Calculated properties

CuInGeS₄ (I4̄, tetragonal) was studied in optB88-vdW, where its mean atomic volume equals 22.8 Å³/atom.